Simulation summary

Formula; Space group; System; Theory; Remark; Result
β-VAgO3; Cm; Vac_V defect, site 2a at 0.87 0 0.3; DFT-HSE06; further charges may be stable; "charge-state transition level (−/2−) referenced to the VBM 2.23 eV; charge-state transition level (−/2−) under the CBM 0.62 eV; charge-state transition level (2−/4−) referenced to the VBM 2.60 eV; charge-state transition level (2−/4−) under the CBM 0.25 eV"
Si2Se; Cmcm; Cl_Se defect; r²SCAN+rVV10 with HSE06 band edges; -; "charge-state transition level (+/0) referenced to the VBM 0.10 eV; charge-state transition level (+/0) under the CBM 0.40 eV"
Ca2BiO2(AsO4); Cmc21; As vacancy; DD-RSH-CAM; further charges may be stable; "charge-state transition level (2+/+) referenced to the VBM 1.43 eV; charge-state transition level (2+/+) under the CBM 4.38 eV; charge-state transition level (+/0) referenced to the VBM 2.09 eV; charge-state transition level (+/0) under the CBM 3.72 eV; charge-state transition level (0/−) referenced to the VBM 3.20 eV; charge-state transition level (0/−) under the CBM 2.61 eV"
Ag2GaAlTe4; I-4; Si on Al's site; DFT-HSE06; further charges may be stable; "charge-state transition level (+/−) referenced to the VBM 1.33 eV; charge-state transition level (+/−) under the CBM 0.31 eV"